First-principles data

crystal; space group; case; functional; result
Y5SbBi4; I4/m; -; DFT (r2SCAN); E_f -1.20 eV atom⁻¹
Sr₄Te₃; No. 166; -2.4% axial strain along [11̄00] at fixed cross-section; HSE12; calculated electronic band gap 0.00 eV
Ge₆MnNi₄; No. 121; -; DFT (PBEsol); "density of states within about 0.4 eV of the Fermi energy 0.487 states/eV per atom; DOS spin polarization near E_F -15.45 %; polycrystalline shear modulus in the Voigt-Reuss-Hill approximation 41.25 GPa; VRH-averaged elastic modulus E 111.5 GPa; stiffness matrix element C11 181.6 GPa; stiffness matrix element C12 110.9 GPa"
Cu₂MgSSiTe₃; No. 7; -; PBEsol+D3(BJ); E_f -0.30 eV atom⁻¹